First-principles data

| Compound | Space group | Theory | V/N [Å3/atom] |
|---|---|---|---|
| CdRhH6 | R-3, No. 148 | vdW-DF-C09 | 8.0 |